Calculated properties

α-Ga₂O₃(0001) contacted by ScP
functional: r2SCAN
interface energy per unit area: -2.10 J/m2

P42/mnm GeO2(100) on P-421m BaSe3(100)
functional: r2SCAN+rVV10 with HSE06 band edges
hole barrier from GeO₂ into BaSe₃: -2.34 eV
electron barrier from BaSe₃ into GeO₂: -0.45 eV

Cu as an interstitial at the interface of NiGe(001) on Ge(001), 1.03×10¹⁴ per cm²
functional: r2SCAN
remark: another sort of site lies lower; the contact is strongly strained; an idealized interface; this method failed its lab check
energy difference ΔE for Ge-site substitution in bulk-like Ge, measured from the main interface site: 1.72 eV
relative energy of an interstitial in bulk germanium (main interface site as zero): 1.93 eV
energy change on moving from the main interface site to an interstitial site in the interface: 0.00 eV
E(Ni site, 5th atomic layer of NiGe) − E(main interface site): -0.03 eV
ΔE (interstitial in NiGe interior minus main interface site): 1.10 eV
substitutional impurity energy on the nickel site in the bulk region of NiGe, referenced to the principal interface site: 0.31 eV

hexagonal MoTe₂(0001) on cubic BAs(111)B
functional: r2SCAN+rVV10
ideal work of separation (W_sep): 0.31 J/m2
minimum interfacial distance: 3.52 angstrom

bilayer CdBr₂
functional: r2SCAN+rVV10
work of adhesion (Wad): 0.188 J/m2
interlayer sliding stiffness: 9.9 GPa/nm
gap between the layers' outermost nuclei: 3.178 angstrom

Mo on diamond(001)
functional: r2SCAN with HSE06 band edges
remark: this method failed its lab check
n-type SBH: 3.96 eV
p-type SBH: 1.34 eV

cubic MgPd(110) on tetragonal Si₃Ge(112) [diamond structure (110)]
functional: r2SCAN+rVV10
minimum interfacial distance: 2.40 angstrom
interface dipole potential: -0.76 eV

crystalline Cr₃Pt gate on a-Al₂O₃, with 4.5 O/nm² at the interface
functional: r2SCAN with HSE06 band edges
remark: a learned potential made the glass; doubtful
p-type SBH: 3.376 eV

GaSe/Bi₂Te₂S heterobilayer
functional: r2SCAN+rVV10
binding energy per unit area: 12.87 meV/Å^2
van der Waals gap: 3.656 angstrom
interface dipole energy: -0.042 eV

Si(110) contacted by V₅Si₃, with segregated Cl
functional: r2SCAN with HSE06 band edges
remark: this method failed its lab check
n-type SBH: 0.43 eV
p-type SBH: 0.69 eV

hexagonal C(0001)/zircon-type HfSiO₄(100)
functional: r2SCAN+rVV10 with HSE06 band edges
remark: this method failed a lab check: a barrier's change between two metals on one substrate
n-type SBH: 2.58 eV
p-type SBH: 4.71 eV

cubic CuI(110)/tetragonal InGaAs₂(112) [zincblende (110)] heterostructure, lattice match 2
functional: r2SCAN+rVV10 with HSE06 band edges
remark: not checked against measurements
hole barrier from CuI into InGaAs₂: -0.43 eV
electron barrier from InGaAs₂ into CuI: 1.57 eV